Simulation summary

HfF₄(100) surface, ligand transfer F* + Si(CH3)4 → CH3* + SiF(CH3)3, which hands CH3 to a top Hf atom (originally bonded to 6 F), 1.52 nm² supercell; r2SCAN+rVV10; length of the new C-Hf bond in the product: 2.16 Å